* RuCl4* + AlH3* → AlH3Cl* + RuCl3* on Ru(0001): rev-vdW-DF2 (remark: this method puts whole depositions too far uphill) reaction energy relative to isolated adsorbed species, without coadsorbate interactions -0.38 eV
* Mo(CO)2(NO)* dissociation into Mo(CO)2* and NO* on Mo(111): rev-vdW-DF2 (remark: this method puts whole depositions too far uphill) reaction energy relative to isolated adsorbed species, without coadsorbate interactions -0.02 eV